Calculated properties

vdW-DF-cx predicts that a (11-20)-oriented surface of Cd2PSbSr (space group P3m1, no. 156) (9.0 Å slab) has an electron affinity χ of 3.38 eV.

HSE06 gives a (001)-oriented surface of ST12 Ge (H-terminated 9.0 Å slab) an electron affinity χ of 3.55 eV.

PBE+D3(BJ) predicts that the (010) surface of InGa3P4 (space group Cm) (7.8 Å film) has an electron affinity χ of 4.06 eV.

PBEsol predicts that a (110)-oriented surface of ordered Sn0.5Si0.5O2 (space group C2221, no. 20) (15.3 Å slab) has an electron affinity χ of 5.72 eV.

PBEsol gives a (110)-oriented surface of chalcopyrite As2CdGe (8.4 Å slab) an electron affinity χ of 4.42 eV.

PBEsol predicts that a (001)-oriented surface of ordered Hf0.5Ti0.5O2 (space group C2/m, no. 12) (21.7 Å slab) has an electron affinity χ of 3.96 eV.

r2SCAN+D3(BJ) predicts that a 2D sheet of SSeSn (space group P21/m, no. 11) (thickness 1 layer) has an electron affinity χ of 5.17 eV.

Experimentally, PbSe (Fm-3m) has an electron affinity of 4.2 eV. LDA predicts that the (110) surface of rock-salt PbSe (space group Fm-3m) (13.2 Å film) has an electron affinity χ of 4.11 eV.